DFT results

At the DFT (r2SCAN) level, H hopping between interstitial positions in face-centered cubic gold (path: the lowest for long-range travel) (remark: the same calculation in PBEsol missed its lab check) shows a lowest principal value of the migration dipole tensor, P_saddle − ⟨P_ground⟩ with the ground state averaged over its orientations (positive when it dilates the lattice) of -0.7 eV, a middle eigenvalue of ΔP = P_saddle − ⟨P_ground state⟩, with ⟨ ⟩ the average over orientations (positive for lattice expansion) of -0.2 eV and a largest principal value of the saddle-point elastic dipole tensor relative to the orientationally averaged ground-state dipole tensor (positive for lattice expansion) of -0.2 eV.
According to DFT (r2SCAN), diffusion of the Ge_{C}-V_{C} complex in cubic carbon in Fd-3m, No. 227 (path: the lowest for long-range travel, charge -2) (remark: this method missed its lab check) has a lowest principal value of the migration dipole tensor, P_saddle − ⟨P_ground⟩ with the ground state averaged over its orientations (positive when it dilates the lattice) of -23.4 eV, a middle eigenvalue of ΔP = P_saddle − ⟨P_ground state⟩, with ⟨ ⟩ the average over orientations (positive for lattice expansion) of 23.6 eV and a largest principal value of the saddle-point elastic dipole tensor relative to the orientationally averaged ground-state dipole tensor (positive for lattice expansion) of 45.6 eV.
At the RPBE level, Ru migration by the vacancy mechanism in Rh in Fm-3m (path: the lowest for long-range travel, on Rh's site, paired with a vacancy of Rh) (remark: a rival form or path lies close; the same calculation in PBEsol missed its lab check) shows a lowest principal value of the migration dipole tensor, P_saddle − ⟨P_ground⟩ with the ground state averaged over its orientations (positive when it dilates the lattice) of 0.3 eV, a middle eigenvalue of ΔP = P_saddle − ⟨P_ground state⟩, with ⟨ ⟩ the average over orientations (positive for lattice expansion) of 2.9 eV and a largest principal value of the saddle-point elastic dipole tensor relative to the orientationally averaged ground-state dipole tensor (positive for lattice expansion) of 12.7 eV.
According to hybrid DFT (HSE06), Cr migration by the interstitial mechanism in HfO2 in Pca21 (path: the lowest for long-range travel along one line, charge +3) (remark: the supercell may bias an open shell's anisotropy; not checked against measurements) has a lowest principal value of the migration dipole tensor, P_saddle − ⟨P_ground⟩ with the ground state averaged over its orientations (positive when it dilates the lattice) of -18.8 eV, a middle eigenvalue of ΔP = P_saddle − ⟨P_ground state⟩, with ⟨ ⟩ the average over orientations (positive for lattice expansion) of -9.0 eV and a largest principal value of the saddle-point elastic dipole tensor relative to the orientationally averaged ground-state dipole tensor (positive for lattice expansion) of 12.5 eV.
According to hybrid DFT (HSE06), N hopping between interstitial positions in hexagonal germanium dioxide (path: the lowest for long-range travel, charge -1) (remark: a rival form or path lies close; not checked against measurements) has a lowest principal value of the migration dipole tensor, P_saddle − ⟨P_ground⟩ with the ground state averaged over its orientations (positive when it dilates the lattice) of -6.5 eV, a middle eigenvalue of ΔP = P_saddle − ⟨P_ground state⟩, with ⟨ ⟩ the average over orientations (positive for lattice expansion) of -2.0 eV and a largest principal value of the saddle-point elastic dipole tensor relative to the orientationally averaged ground-state dipole tensor (positive for lattice expansion) of 2.8 eV.
According to DFT (r2SCAN), Zr hopping between interstitial positions in wurtzite gallium nitride in P63mc, No. 186 (path: the lowest for long-range travel within one plane, charge +2) (remark: a rival form or path lies close; a doubtful electronic state; not checked against measurements) has a lowest principal value of the migration dipole tensor, P_saddle − ⟨P_ground⟩ with the ground state averaged over its orientations (positive when it dilates the lattice) of -5.2 eV, a middle eigenvalue of ΔP = P_saddle − ⟨P_ground state⟩, with ⟨ ⟩ the average over orientations (positive for lattice expansion) of -0.5 eV and a largest principal value of the saddle-point elastic dipole tensor relative to the orientationally averaged ground-state dipole tensor (positive for lattice expansion) of 6.2 eV.
According to DFT (PBEsol), diffusion of the Si_{Mo}-V_{Mo} complex in bcc molybdenum (path: the lowest for long-range travel) (remark: a rival form or path lies close; this method missed its lab check) has a lowest principal value of the migration dipole tensor, P_saddle − ⟨P_ground⟩ with the ground state averaged over its orientations (positive when it dilates the lattice) of -5.1 eV, a middle eigenvalue of ΔP = P_saddle − ⟨P_ground state⟩, with ⟨ ⟩ the average over orientations (positive for lattice expansion) of 0.4 eV and a largest principal value of the saddle-point elastic dipole tensor relative to the orientationally averaged ground-state dipole tensor (positive for lattice expansion) of 2.7 eV.
According to DFT (PBEsol), As hopping between interstitial positions in monoclinic zirconia (path: the lowest for long-range travel within one plane, charge -1) (remark: not checked against measurements) has a lowest principal value of the migration dipole tensor, P_saddle − ⟨P_ground⟩ with the ground state averaged over its orientations (positive when it dilates the lattice) of 3.6 eV, a middle eigenvalue of ΔP = P_saddle − ⟨P_ground state⟩, with ⟨ ⟩ the average over orientations (positive for lattice expansion) of 13.0 eV and a largest principal value of the saddle-point elastic dipole tensor relative to the orientationally averaged ground-state dipole tensor (positive for lattice expansion) of 28.5 eV.